Simulation summary

PBEsol ΔSCF on r²SCAN+rVV10 geometries run on clean Cu(111) surface, O atom (bonded to 3 Cu of the surface) of adsorbed atomic O, surface coverage 1.14 nm⁻² finished: core-level O 1s binding energy (from the Fermi level, calibrated to one measured line) = 529.04 eV
HSE06 on r²SCAN geometries run on amorphous InGaZnO4, Zn atom (bonded to 4 O; to 5 O without the defect; 2.85 Å from the defect) at interstitial H (charge -1; as a hydroxyl; nearest metals In at 2.4 Å, Zn at 2.5 Å, Ga at 2.6 Å, Zn at 2.9 Å and In at 3.0 Å) (remark: such values missed their lab check; a learned potential made the glass; the structure isn't a minimum in HSE06; it may ionize in a larger cell; metals trap two of the electrons, and in HSE06 such forms are almost never as stable as charge +1) finished: quadrupole coupling C_Q of ⁶⁷Zn = 20.6 MHz
LAK on r²SCAN geometries run on In-Ga-Zn oxide (amorphous, 5:1:6 metal atomic ratio), Zn atom (bonded to 5 O at 1.94 to 2.33 Å), undefected host, quenched structure no. 1 (remark: such values missed their lab check; a learned potential made the glass) finished: quadrupole coupling C_Q of ⁶⁷Zn = -20.8 MHz
ωB97M-V/C-PCM//B3LYP-D4 with no outer waters run on the aqueous half-reaction [Ge(OH)4] + 2 H⁺ + 2 e⁻ ⇌ [Ge(OH)2(H2O)] + H2O (remark: the same calculation in ωB97M-V/SMD missed its lab check) finished: standard reduction potential vs SHE = -0.29 V
ωB97M-V//r²SCAN+rVV10 run on NH on an a-HfO2 surface with an OH density of 6.7 nm⁻², non-dissociative adsorption, θ = 0.84 nm⁻² (remark: not checked against measurements; one small patch, and a learned potential made the glass; a bond of the surface opens) finished: adsorption energy (negative if bound) = -2.15 eV
DFT-HSE06 run on C-type Y2O3, substitutional Be impurity at the Y site (Be_Y), substitutional 8a site bonded to 6 O, mean bond length at the site 2.28 Å, atoms exchanged with the pure elemental phases (remark: a hybrid suits this metal reservoir poorly; not checked against measurements) finished: formation energy with Fermi level in mid gap = 5.40 eV, most stable charge with Fermi level in mid gap = -1 e, formation energy with Fermi level at valence band top (charge -1) = 8.22 eV
RPBE//r²SCAN+rVV10 run on H-covered GaN(0001), reaction Mg(C5H5)2(g) + H* → MgC5H5* + C5H6(g) (exchange with a surface group; the molecule's C atom bonds to the surface group's H atom, and the rest of the molecule stays on the surface) at a surface Ga atom, H on three top atoms in four, 1.05 nm² cell (remark: not checked against measurements; other bonds change too) finished: overall barrier (largest rise from any state to a later one, desorption included) = 1.81 eV
r²SCAN+rVV10 run on oxygen-deficient m-HfO2, S.G. P21/c, 1.56% of the oxygen sublattice vacant without charge compensation, pseudomorphic to the polar phase's (001) plane biaxially strained by -2%, adopting its own minimum-energy orientation, Hf32O63 cell (remark: not checked against measurements) finished: energy relative to the polar Pca21 film = -30.7 meV per formula unit
ωB97M-V//ωB97X-D3(BJ) run on gaseous Ni(C2Me2)(CO)2, name: (2-butyne)dicarbonylnickel (remark: not checked against measurements; the double hybrid and the other functionals disagree) finished: vertical ionization energy = 7.65 eV, adiabatic ionization energy = 6.99 eV
transition-state theory on ωB97M-V//r²SCAN+rVV10 run on non-crystalline SiO2 with 4.1 surface OH groups per square nanometer, reaction O-H* + HfCl4 → O-HfCl3* + HCl at a full inhibitor layer of (3-aminopropyl)triethoxysilane (bound by APTES + H* → SiC7H18NO2* + C2H6O; 1.4 per nm²), 1.45 nm² surface unit cell, gas-phase pressure of 10 Pa (remark: not checked against measurements; from a constrained structure, not a true saddle; one patch of a glass that a learned potential made; the products lie above the transition state; the slab has a lower form; with estimated vibrations) finished: log10 of the net rate per site in s⁻¹, ignoring competing reactions (150 °C) = 4.2, log10 of the net rate per site in s⁻¹, ignoring competing reactions (250 °C) = 4.1, log10 of the net rate per site in s⁻¹, ignoring competing reactions (350 °C) = 4.1
HSE06-D3(BJ)//r²SCAN+rVV10 run on bare AlN(10-10), etch step *AlCl + HCl(g) → *AlCl-Cl + H (on 1 N) (HCl splitting its H-Cl bond; once the site has reacted with 1 HCl), 0.93 nm² cell (remark: not checked against measurements; other bonds change too; the product isn't quite the equation's) finished: reaction energy (from the separated reactants to the product) = -2.97 eV
a collision-limit estimate on CCSD(T)//PBE0-D3(BJ) run on the gas-phase reaction GeCl3(NHiPr) → GeCl3 + NHiPr (remark: not checked against measurements) finished: log10 of an upper bound on the high-pressure rate constant in s⁻¹ (200 °C) = -17.8, log10 of an upper bound on the high-pressure rate constant in s⁻¹ (300 °C) = -11.2, log10 of an upper bound on the high-pressure rate constant in s⁻¹ (400 °C) = -6.5